Calculated properties

Formula & Space group & Case & Functional & Remark & Result \\
\hline
B2 MnNi & Pm-3m, cubic & +4.5% strain along [111], no Poisson relaxation & MEAM (force field) & - & elastic strain energy 18.11 meV/atom; σ_uniaxial (tensile > 0) 10.40 GPa \\
BiInS₄Zn & Imma, orthorhombic & - & PET-MAD-S 1.6+D3(BJ) (machine-learned potential) & - & V/N 22.9 Å³/atom \\
Ir₁₀MoTa & C2/m, monoclinic & - & r2SCAN+rVV10 & - & ΔE_f -0.34 eV per atom \\
Al₃CoGa₂Sc₃ & P-62m, hexagonal & - & MACE-MPA-0 (machine-learned potential) & - & V/N 17.1 Å³/atom \\
ordered ZnSi₀.₅Ge₀.₅P₀.₅As₁.₅ & P1, triclinic & - & r²SCAN & - & minimum optical phonon frequency ω_min at the Γ point (imaginary modes negative) 82.93 cm^-1 \\
AlAs₆Ga₄Y & P3m1, trigonal & - & r²SCAN & - & V/N 24.4 Å³/atom \\
Ca2PtGaN & P4/mmm & - & vdW-DF3-opt1 & - & V/N 18.7 Å³/atom \\
ordered Si₀.₅Sn₀.₅ & P-6m2, hexagonal & +1.6% biaxial strain parallel to (0001), zero out-of-plane strain & LDA & - & elastic strain energy 6.185 meV/atom; average in-plane stress (tensile positive) 2.385 GPa \\
ordered Mg₀.₄Zn₀.₆O & I-4m2, tetragonal & - & PET-OMat-S+D3(BJ) (machine-learned potential) & - & minimum optical phonon frequency ω_min at the Γ point (imaginary modes negative) 90.89 cm^-1; mean κ_lat (T = 300 K) 29.14 W/m-K; basal-plane (⊥ c) lattice thermal conductivity at T = 300 K 33.97 W/m-K; average κ_L at 300 K (isotopically pure) 31.26 W/m-K \\
Ag₈CuNi & Cmmm, orthorhombic & +3% isotropic strain within the (001) plane & r²SCAN & - & lattice parameter along the a axis 4.169 Å; lattice parameter b 20.16 Å; c 3.863 Å; crystallographic density D_x 10.08 g cm⁻³; average nearest-neighbor distance ⟨d_NN⟩ 2.720 Å; shortest Cu–neighbor distance in the first coordination shell 2.638 Å \\
ordered In₀.₅Al₀.₅N & R3m, rhombohedral & - & GGA-PBEsol & without LO-TO splitting & highest-frequency Γ mode without LO–TO splitting 717 cm^-1 \\
beryllium selenide & P4/nmm, tetragonal & -0.5% strain applied along the [100] axis & PET-OMAD-S+D3(BJ) (machine-learned potential) & - & V/N 16.8 Å³/atom \\
luzonite-type In₀.₂₅Ga₀.₇₅N & - & - & r²SCAN & - & crystallographic density D_x 6.353 g cm⁻³; average nearest-neighbor distance ⟨d_NN⟩ 1.989 Å; lattice parameter along the a axis 4.631 Å; avg. distance from Ga to its 4 NNs 1.970 Å; avg. distance from In to its 4 NNs 2.121 Å \\
MoVN2 & P-6 & - & PET-MAD-S 1.6 (machine-learned potential) & - & minimum optical phonon frequency ω_min at the Γ point (imaginary modes negative) 209.6 cm^-1 \\
CuI₂Rb₃ & Immm, orthorhombic & - & HSE & - & V/N 50.6 Å³/atom \\
HfGaS & P4/nmm & - & HSEsol+SOC & - & density of states N(E) averaged over approximately E_F ± 0.2 eV 0.247 states/eV per atom \\